Calculated properties

1. am-Ga2O3, Ga atom (bonded to 4 O; 3.01 Å from the defect) at interstitial H (charge +1; as a hydroxyl; nearest metals Ga at 2.5 Å, Ga at 2.6 Å, Ga at 2.9 Å, Ga at 3.0 Å and Ga at 3.3 Å): r²SCAN (remark: not checked against measurements; a learned potential made the glass; without the cell's charged background, about 0.2 eV higher per unit of positive charge; with the core hole its sign may differ) initial-state Ga 1s binding-energy shift (relative to its element's mean in the defect-free film) 0.39 eV, initial-state Ga 1s binding-energy shift (relative to the same atom without the defect) 0.07 eV